Computed values

Compound  Space group  Functional  Remark  Result
MgZrP2  R-3m  PET-OMAD-S (machine-learned potential)  -  G_Hill 43.41 GPa; polycrystalline Young's modulus (Hill) 111.4 GPa; elastic tensor component C11 149.3 GPa; elastic tensor component C12 45.54 GPa; elastic tensor component C13 62.60 GPa; elastic tensor component C33 132.4 GPa
Sc2NiAl  P4/mmm  MACE-MPA-0 (machine-learned potential)  -  G_Hill 35.64 GPa; polycrystalline Young's modulus (Hill) 92.44 GPa; elastic tensor component C11 136.4 GPa; elastic tensor component C12 58.45 GPa; elastic tensor component C13 67.07 GPa; elastic tensor component C33 70.98 GPa
Mg2LaAg2  I4/mmm  PET-OMat-S (machine-learned potential)  -  G_Hill 9.69 GPa; polycrystalline Young's modulus (Hill) 27.38 GPa; elastic tensor component C11 54.89 GPa; elastic tensor component C12 53.04 GPa; elastic tensor component C13 44.70 GPa; elastic tensor component C33 76.03 GPa
ordered ScNiGe0.5Si0.5  P-6m2  PET-OMat-S (machine-learned potential)  -  G_Hill 65.04 GPa; polycrystalline Young's modulus (Hill) 164.9 GPa; elastic tensor component C11 251.9 GPa; elastic tensor component C12 100.5 GPa; elastic tensor component C13 74.66 GPa; elastic tensor component C33 130.7 GPa
NiCuAl2  P4/mmm  PET-OMat-S (machine-learned potential)  -  G_Hill 56.35 GPa; polycrystalline Young's modulus (Hill) 148.9 GPa; elastic tensor component C11 248.6 GPa; elastic tensor component C12 45.35 GPa; elastic tensor component C13 123.7 GPa; elastic tensor component C33 166.0 GPa
TaVPt2Al2  P-4m2  MACE-MPA-0 (machine-learned potential)  -  G_Hill 33.11 GPa; polycrystalline Young's modulus (Hill) 92.40 GPa; elastic tensor component C11 196.7 GPa; elastic tensor component C12 108.8 GPa; elastic tensor component C13 130.9 GPa; elastic tensor component C33 190.2 GPa
Hg6S5Se  P3m1  Stillinger-Weber (force field)  -  G_Hill 23.18 GPa; polycrystalline Young's modulus (Hill) 62.18 GPa; elastic tensor component C11 98.21 GPa; elastic tensor component C12 51.56 GPa; elastic tensor component C13 46.57 GPa; elastic tensor component C33 102.7 GPa
HfRu2Ga  P4/mmm  PET-OMat-S (machine-learned potential)  -  G_Hill 90.32 GPa; polycrystalline Young's modulus (Hill) 234.7 GPa; elastic tensor component C11 296.4 GPa; elastic tensor component C12 146.8 GPa; elastic tensor component C13 134.4 GPa; elastic tensor component C33 331.6 GPa
BaSrAlTaO6  F-43m  vdW-DF-C09  -  G_Hill 116.5 GPa; polycrystalline Young's modulus (Hill) 286.9 GPa; highest Γ-point phonon frequency of the simulation cell 819.8 cm-1; Poisson's ratio ν_H in the Hill approximation 0.231; polycrystalline P-wave velocity 6.826 km/s; transverse sound velocity v_t of the polycrystalline aggregate 4.035 km/s
NaMgCuF6  P312  PBEsol  -  G_Hill 21.70 GPa; polycrystalline Young's modulus (Hill) 55.46 GPa; elastic tensor component C11 101.4 GPa; elastic tensor component C12 42.85 GPa; elastic tensor component C13 23.39 GPa; elastic tensor component C33 40.88 GPa
CsAgAlF6  C2  SevenNet-l3i5 (machine-learned potential)  doubtful  G_Hill 10.65 GPa; polycrystalline Young's modulus (Hill) 28.68 GPa; Poisson's ratio ν_H in the Hill approximation 0.347; polycrystalline P-wave velocity 3.534 km/s; transverse sound velocity v_t of the polycrystalline aggregate 1.712 km/s; Debye temperature Θ_D from the average sound velocity 213.2 K
ordered LiMg0.5Hg0.5Bi  P-4m2  PET-OMAD-S (machine-learned potential)  -  G_Hill 17.49 GPa; polycrystalline Young's modulus (Hill) 45.05 GPa; elastic tensor component C11 61.84 GPa; elastic tensor component C12 19.26 GPa; elastic tensor component C13 26.28 GPa; elastic tensor component C33 51.85 GPa
ordered Hg0.75Mg0.25S0.5Se0.5  Cmm2  PBEsol  -  G_Hill 14.60 GPa; polycrystalline Young's modulus (Hill) 40.17 GPa; Poisson's ratio ν_H in the Hill approximation 0.376; polycrystalline P-wave velocity 3.309 km/s; transverse sound velocity v_t of the polycrystalline aggregate 1.477 km/s; Debye temperature Θ_D from the average sound velocity 166.8 K
CuGaSeTe  Cc  PBEsol  -  G_Hill 28.56 GPa; polycrystalline Young's modulus (Hill) 74.42 GPa; Poisson's ratio ν_H in the Hill approximation 0.303; polycrystalline P-wave velocity 4.144 km/s; transverse sound velocity v_t of the polycrystalline aggregate 2.204 km/s
NbPd2Zn3  P4mm  MACE-MPA-0 (machine-learned potential)  -  G_Hill 38.36 GPa; polycrystalline Young's modulus (Hill) 103.9 GPa; elastic tensor component C11 163.3 GPa; elastic tensor component C12 98.25 GPa; elastic tensor component C13 110.0 GPa; elastic tensor component C33 123.0 GPa
Sn3GeSi  R3m  PBEsol  -  G_Hill 28.21 GPa; polycrystalline Young's modulus (Hill) 71.69 GPa; elastic tensor component C11 92.35 GPa; elastic tensor component C12 34.33 GPa; elastic tensor component C13 29.01 GPa; elastic tensor component C33 99.39 GPa
PtIr2CuAl4  P4mm  PET-OMat-S (machine-learned potential)  -  G_Hill 66.41 GPa; polycrystalline Young's modulus (Hill) 177.3 GPa; elastic tensor component C11 242.2 GPa; elastic tensor component C12 141.5 GPa; elastic tensor component C13 157.7 GPa; elastic tensor component C33 211.4 GPa
ordered CoAsSe0.25S0.75  R3  PBE0-1/3  -  G_Hill 124.5 GPa; polycrystalline Young's modulus (Hill) 286.7 GPa; elastic tensor component C11 301.5 GPa; elastic tensor component C12 53.57 GPa; elastic tensor component C13 61.53 GPa; elastic tensor component C33 277.1 GPa
TaMoIr2  I-4m2  MACE-MPA-0 (machine-learned potential)  -  G_Hill 103.8 GPa; polycrystalline Young's modulus (Hill) 277.0 GPa; elastic tensor component C11 372.8 GPa; elastic tensor component C12 248.5 GPa; elastic tensor component C13 217.8 GPa; elastic tensor component C33 396.0 GPa
ordered HgSe0.4Te0.6  R3m  Stillinger-Weber (force field)  -  G_Hill 15.73 GPa; polycrystalline Young's modulus (Hill) 42.32 GPa; elastic tensor component C11 68.72 GPa; elastic tensor component C12 35.48 GPa; elastic tensor component C13 32.76 GPa; elastic tensor component C33 71.12 GPa
ordered Cs0.75Rb0.25O  C2  MACE-MPA-0 (machine-learned potential)  -  G_Hill 7.42 GPa; polycrystalline Young's modulus (Hill) 19.98 GPa; highest Γ-point phonon frequency of the simulation cell 737.8 cm-1; ΔH_mix relative to CsO (Cmce) and RbO (Cmce) 7.795 meV atom⁻¹; Poisson's ratio ν_H in the Hill approximation 0.345; polycrystalline P-wave velocity 2.751 km/s
Ca4MgTe5  Immm  SevenNet-l3i5+D3(BJ) (machine-learned potential)  -  G_Hill 21.13 GPa; polycrystalline Young's modulus (Hill) 54.34 GPa; highest Γ-point phonon frequency of the simulation cell 197.7 cm-1; Poisson's ratio ν_H in the Hill approximation 0.286; polycrystalline P-wave velocity 3.935 km/s; transverse sound velocity v_t of the polycrystalline aggregate 2.155 km/s
MgCdSnSe2S  Cm  PET-OMat-S (machine-learned potential)  -  G_Hill 25.65 GPa; polycrystalline Young's modulus (Hill) 66.88 GPa; highest Γ-point phonon frequency of the simulation cell 249.2 cm-1; ΔH_mix relative to MgCdSnS3 (P3m1) and MgCdSnSe3 (P3m1) 4.731 meV atom⁻¹; Poisson's ratio ν_H in the Hill approximation 0.304; polycrystalline P-wave velocity 4.144 km/s
YAgS2  P3m1  PET-OMAD-S (machine-learned potential)  -  G_Hill 21.35 GPa; polycrystalline Young's modulus (Hill) 58.09 GPa; elastic tensor component C11 112.8 GPa; elastic tensor component C12 48.70 GPa; elastic tensor component C13 50.85 GPa; elastic tensor component C33 98.71 GPa